Calculated properties

We ran r2SCAN ΔSCF on r2SCAN+rVV10 geometries on a Cl atom (bonded to 3 W of the surface; one of 3 alike) of reacted SiCl4 (split into ClSi (on W) and 3 × Cl (on W)) on adsorbate-free W(110) (surface concentration Γ = 0.88 nm⁻²) (remark: its lab check passed, but had no case like this; other products may be lower) and found that its core-level Cl 2p3/2 binding energy (from the Fermi level, calibrated to one measured line) is 199.53 eV. When a surface Cl atom (bonded to Hf of the adsorbate; 2.1 Å above the adsorbate-free surface's top heavy atom) beside reacted HfF4 (turned into ClF4Hf (with Cl from the slab, on Si)) on Si(100)-(2×1), with one Cl on each dimer atom (coverage 0.85 per nm²) is calculated with HSE06 ΔSCF on r2SCAN+rVV10 geometries (remark: its lab check passed, but had no case like this; other products may be lower), the core-level Cl 2p3/2 binding energy (from the vacuum level of the adsorbate-free surface, calibrated to one measured line) is 204.19 eV.